Formula & Symmetry & Case & Theory & Remark & Result \\
\hline
Au$_3$TaTe$_4$ & P$\bar{4}$2m, tetragonal & -1% (001) biaxial strain & DFT-HSE06 & - & calculated energy gap 0.0 eV \\
RhSn$_2$ & I4/mcm, tetragonal & -2% (110) biaxial strain & MGGAC & - & density of states within about 0.2 eV of the Fermi energy 0.346 states/eV per atom \\
Pt$_2$PdMn$_3$ & P3m1, trigonal & - & DFT-r2SCAN & not the ground state & elastic constant C$_{13}$ 80.34 GPa; elastic constant C$_{33}$ 273.1 GPa; elastic constant C$_{44}$ 43.15 GPa; maximum spin magnetic moment on a single atom 4.086 Bohr magnetons; Poisson's ratio ν$_H$ in the Hill approximation 0.343; polycrystalline longitudinal elastic wave velocity v$_l$ 4.022 km s⁻¹ \\
CsNiRhCl$_6$ & P$\bar{3}$1m, trigonal & - & r2SCAN+rVV10 & - & enthalpy of formation -1.2 eV per atom \\
Rb2ZnCl2Br2 & I4/mmm & - & DD-r2SCANH & - & calculated E$_g$^dir 5.879 eV \\
Cu$_2$PtNiAl$_4$ & Fmm2, orthorhombic & - & DFT-HSE06 & doubtful: it includes the strain energy of another functional's geometry & relative energy vs. P4/mmm ordering -13.37 meV/atom \\
H5NCl2 & Imm2 & +5.4% shear strain between [010] and [001] & DFT (LDA) & - & calculated energy gap 5.1 eV \\
HgGaTe$_2$ & I4/mcm, tetragonal & - & PET-MAD-S 1.6 (machine-learned potential) & - & mean atomic volume 29 Å3/atom \\
AlBSb2 & R3m & +1.5% biaxial strain in the (10-10) plane & DFT-r2SCAN & - & calculated energy gap 0.0 eV \\
PbHg$_3$Te$_4$ & Pm, monoclinic & - & DFT-HSE06 & doubtful: a label or description may not fit the structure that was computed & density of states within about 0.4 eV of the Fermi energy 0.170 states/eV per atom \\
Si$_3$NbO$_8$ & Cmmm, orthorhombic & - & WC & - & mean atomic volume 9 Å3/atom \\
Ca$_2$Pt$_2$Al & Immm, orthorhombic & uniaxially strained by +1.5% along [001], zero transverse strain & DFT-PBEsol & - & density of states within about 0.2 eV of the Fermi energy 0.434 states/eV per atom; strain energy per atom 1.349 meV/atom; σ (uniaxial, tension positive) 1.570 GPa \\
PtGeO & Pca2$_1$, orthorhombic & - & HLE17 & - & electron effective mass m* 0.26 mₑ \\
AuRh7 & Fm-3m & -1.2% uniaxial strain along [110] & GFN1-xTB (tight binding) & - & mean atomic volume 15 Å3/atom \\
NpPt$_2$ & Fd$\bar{3}$m, cubic & - & DFT (LDA) & - & density of states within about 0.2 eV of the Fermi energy 2.333 states/eV per atom; spin polarisation near the Fermi level 85.94 %; maximum spin magnetic moment on a single atom 3.592 Bohr magnetons \\
In3Al3S2Te4 & Cm & - & MACE-MPA-0+D3(BJ) (machine-learned potential) & - & VRH shear modulus G 11.08 GPa; E$_{Hill}$ 28.13 GPa; Poisson's ratio ν$_H$ in the Hill approximation 0.270 \\
In3Ga2AsSb4 & R3m & - & PET-OMAD-S (machine-learned potential) & - & mean atomic volume 31 Å3/atom \\
InSnTe & R$\bar{3}$m, rhombohedral & - & HSE06+D3(BJ) & doubtful: it includes the strain energy of another functional's geometry & enthalpy of formation -0.2 eV per atom \\
Mg$_3$Cu$_4$Al & I4/mmm, tetragonal & - & DFT-r2SCAN & - & mean atomic volume 14 Å3/atom \\
NbPt$_4$S$_4$Se$_6$ & P3m1, trigonal & - & r2SCAN+D3(BJ) & - & mean atomic volume 21 Å3/atom \\
CsHgGaF$_6$ & P312, trigonal & strained +1.5% in shear between [11$\bar{2}$0] and [1$\bar{1}$00] & PET-OMat-S+D3(BJ) (machine-learned potential) & - & strain energy per atom 0.074 meV/atom; shear stress τ 0.093 GPa \\
AlYCu$_2$ & Fm$\bar{3}$m, cubic & - & DFT-r2SCAN & - & B$_0$ 101 GPa \\
Hg$_2$Zn$_3$SSe$_4$ & R3m, rhombohedral & - & PET-MAD-S 1.6 (machine-learned potential) & - & minimum optical phonon frequency ω$_{min}$ at the Γ point (imaginary modes negative) 19.14 1/cm \\
CH$_4$N$_2$Te & P2$_1$/c, monoclinic & - & M06-HF & - & calculated energy gap 9.1 eV \\